Calculated properties

MACE-MPA-0 (machine-learned potential) run on lanthanum hafnium antimonide La₃HfSb₅ (P6₃/mcm), yttrium dopant on a lanthanum site, 1 in every 12 substituted finished: substitution energy = 0.66 eV
hybrid DFT (HSE06) run on CrB-type ScSi, gold dopant on a scandium site, 1 in every 14 substituted finished: density of states within about 0.4 eV of the Fermi level = 0.373 states/eV per atom